compound; symmetry; system; method; remark; result
ordered PbGe0.25Sn0.75; Amm2; -2.4% (010) biaxial strain; DFT-PBEsol; without LO-TO splitting; top zone-centre optical mode 191 1/cm
Zr2TiS3H3Cl3; Cm; -; HSE06+D3(BJ); -; computed band gap 2.43 eV
LiNbO3-type MgTiO3; R3c; -1% uniaxial strain along [11-20]; PBEsol+DMFT; -; "maximum PM-phase persistent d-shell moment 0.028 Bohr magnetons; largest instantaneous d-electron local moment 1.171 Bohr magnetons"
SnGeSi2O8; C2/m; -; DFT (r2SCAN); without LO-TO splitting; top zone-centre optical mode 879 1/cm
ScK2RbCl6; R-3; -; HSE06+BSE; -; "Eb (lowest direct exciton) 2.373 eV; lowest optically allowed excitonic transition energy 3.902 eV; 589 nm refractive index with excitonic contributions included 1.740"
MoPt2; Immm; -0.8% biaxial strain in the (100) plane; MEAM (force field); -; minimum optical phonon frequency ω_min at the Γ point (imaginary modes negative) 88.60 1/cm
MgSrBaTe3; Cmcm; lattice fixed to that of BaCaMgTe3; DD-PBE0; -; computed direct band gap 2.530 eV
stannite-type SnZnAg2S4; -; (110) in-plane biaxial strain of +1%, no out-of-plane cell relaxation; DFT-PBEsol; without LO-TO splitting; top zone-centre optical mode 322 1/cm